## ligand-transfer intermediate in the gas-phase reaction Nb(CH$_{3}$O)$_{5}$ + BH$_{3}$ → NbH(CH$_{3}$O)$_{4}$ + BH$_{2}$OCH$_{3}$, spin singlet, original and newly formed bonds coexisting
PBE0-D3(BJ)//ωB97X-D3(BJ) results
remark: not checked against measurements
enthalpy at 298 K relative to the separated reactants: -147.0 kJ/mol

## product complex of the gas-phase protolysis Rh(CH2CHCH2)3 + CH3CH(CH3)OH → Rh(CH3CH(CH3)O)(CH2CHCH2)2 + CH3CHCH2, 2S+1 = 1
ωB97M-V//ωB97X-D3(BJ) results
remark: not checked against measurements
enthalpy at 298 K relative to the separated reactants: 6.4 kJ/mol

## gas-phase TiF$_{4}$ + SiH$_{3}$ abstraction product complex before separation into TiF$_{3}$ and SiH$_{3}$F, doublet state
PBE0-D3(BJ)//ωB97X-D3(BJ) results
remark: not checked against measurements
enthalpy at 298 K relative to the separated reactants: -100.2 kJ/mol

## the reactant complex of the gas-phase reaction CH3CH2OH + Si(O)(OSiH3)2 → Si(OH)(OSiH3)2(OCH2CH3), singlet; second reactant: a molecular model of a silanone, which is an Si=O; surface modeled: silica
ωB97M-V//ωB97X-D3(BJ) results
remark: not checked against measurements
enthalpy at 298 K relative to the separated reactants: -116.0 kJ/mol